Calculated properties

1. CdBeSiO4 (space group I-4): r²SCAN formation energy -2.54 eV atom⁻¹
2. Th2NbN3 (space group Immm): r2SCAN+rVV10 spectral width of the hyperbolic region 0.00 eV, metric chroma (C*) 9, CIE 1976 lightness (L*) 66, CIELAB red–green component 5, b* (yellowness/blueness) 7, minimum ħω_p over polarizations 2.62 eV